formula; space group; theory; result
tetragonal In4C2SSe; I-4, tetragonal; vdW-DF2; calculated band gap 0.47 eV
orthorhombic Ti-V-Au compound Ti2VAu; Ama2, orthorhombic; DFT (PBEsol); resistivity at 300 K 43.4 μΩ cm